Compound; Case; Functional; Remark; Result
5-layer stack of BN in Ab Bc Ca Ac Ca stacking; stacking order: bottom → top, anions: uppercase; r2SCAN+rVV10; not checked against measurements; "interlayer adhesion energy per interface 21.43 meV Å⁻²; electrostatic potential of the top vacuum region relative to the bottom one 244.1 mV; 2D sheet polarization normal to the plane (positive toward the top) 2.161 pC/m"
a 5-layer stack of InSe in AbbA BccB CaaC AbbA BccB stacking; sites lettered from the bottom, anions in capitals; r2SCAN+rVV10; not checked against measurements; "interlayer adhesion energy per interface 14.89 meV Å⁻²; electrostatic potential of the top vacuum region relative to the bottom one -1.9 mV; 2D sheet polarization normal to the plane (positive toward the top) -0.017 pC/m"
5-layer stack of MoS2 in AbA CaC AbA CaC AcA stacking; stacking order: bottom → top, anions: uppercase; DFT-LDA; "not checked against measurements; the LDA lacks long-range dispersion"; interlayer adhesion energy per interface 12.65 meV Å⁻²
monolayer WSe2 on a polar monolayer of α-In2Se3-type Ga2Se3; 2×2 on √3×√3 cells, rotated by 30°, the polar layer strained to fit, the polar layer's dipole towards WSe2, which lies on its fourfold side; optB86b-vdW; not checked against measurements; "binding energy per area between adjacent layers 18.24 meV Å⁻²; interlayer spacing d (between the facing atomic planes) 3.480 Å"
4L MoSe2 with the stacking sequence AbA/BcB/CaC/AcA; stacking order: bottom → top, anions: uppercase; r2SCAN+rVV10; not checked against measurements; "interlayer adhesion energy per interface 21.85 meV Å⁻²; electrostatic potential of the top vacuum region relative to the bottom one -98.9 mV; 2D sheet polarization normal to the plane (positive toward the top) -0.876 pC/m"
a 5-layer stack of WSe2 in AbA CaC AbA CaC AbA stacking; sites lettered from the bottom, anions in capitals; DFT-LDA; "not checked against measurements; the LDA lacks long-range dispersion"; interlayer adhesion energy per interface 12.43 meV Å⁻²
5-layer stack of WS2 in AbA BcB CbC BcB CaC stacking; stacking order: bottom → top, anions: uppercase; r2SCAN+rVV10; not checked against measurements; "interlayer adhesion energy per interface 22.52 meV Å⁻²; electrostatic potential of the top vacuum region relative to the bottom one -108.9 mV; 2D sheet polarization normal to the plane (positive toward the top) -0.964 pC/m"
parallel-stacked bilayer H-MoTe2 sliding from AbA BcB to AbA CaC; anion sites in capitals, lowest plane first, at a biaxial strain of +4%; optB86b-vdW; "not checked against measurements; sensitive to the choice of valence shells"; "binding energy per area between adjacent layers 24.61 meV Å⁻²; sliding energy barrier 27.43 meV per unit cell; interlayer slip barrier per unit interface area 2.366 meV Å⁻²; maximum interlayer shear stress 569 MPa"
bilayer of MoSSe (Se-Mo-S from the bottom) on WSe2 sliding from AbA BaB to AbA CbC stacking; stacking sequence read from the bottom up, capital letters denote anions, lattice-matched by strain; r2SCAN+rVV10; not checked against measurements; "interlayer binding energy E_b (AbA BaB stacking) 21.90 meV Å⁻²; energy barrier along the sliding pathway from the AbA BaB-stacked structure 26.35 meV per unit cell; sliding barrier per unit area E_b/A from AbA BaB stacking 2.847 meV Å⁻²; energy barrier for sliding out of the AbA CbC configuration 2.99 meV per unit cell; maximum interlayer shear stress for sliding out of AbA BaB stacking 587 MPa"
antiparallel ZrSe2 homobilayer switching from AbC AcB to AbC BaC stacking by interlayer sliding; stacking order: bottom → top, anions: uppercase; rev-vdW-DF2; "not checked against measurements; sensitive to the choice of valence shells"; "binding energy per area between adjacent layers 18.93 meV Å⁻²; sliding energy barrier 13.12 meV per unit cell; interlayer slip barrier per unit interface area 1.067 meV Å⁻²; maximum interlayer shear stress 247 MPa"
5-layer stack of GaS in AbbA BccB CaaC AbbA BccB stacking; stacking order: bottom → top, anions: uppercase; DFT-LDA; "not checked against measurements; the LDA lacks long-range dispersion"; interlayer adhesion energy per interface 8.46 meV Å⁻²
ML GaTe (GaSe prototype) atop polar ML α-In2Se3; 1×1 on 1×1 cells, the polar layer strained to fit, the polar layer's dipole towards GaSe-type GaTe, which lies on its fourfold side; r2SCAN+rVV10; not checked against measurements; "binding energy per area between adjacent layers 15.09 meV Å⁻²; interlayer spacing d (between the facing atomic planes) 3.280 Å; electrostatic potential jump across the slab, top minus bottom vacuum 1.417 V; electron transfer from the polar layer to GaSe-type GaTe -1.98 ×10¹² cm⁻²"